DFT results

YAlO3 (R-3c)
functional: r2SCAN
remark: doubtful: the cell is unstable against strain in DFT
shear modulus (Hill average): 127.8 GPa
Young's modulus (Hill average): 319.3 GPa
elastic constant C11: 399.1 GPa
elastic constant C12: 169.2 GPa
elastic constant C13: 96.01 GPa
elastic constant C33: 396.1 GPa

Ga2AlNP2 (Imm2, No. 44)
functional: PET-OMat-S (machine-learned potential)
shear modulus (Hill average): 60.55 GPa
Young's modulus (Hill average): 150.5 GPa
Poisson's ratio (Hill average): 0.242
Vickers hardness (empirical estimate): 9.144 GPa
longitudinal speed of sound in a polycrystal: 6.741 km/s
transverse speed of sound in a polycrystal: 3.931 km/s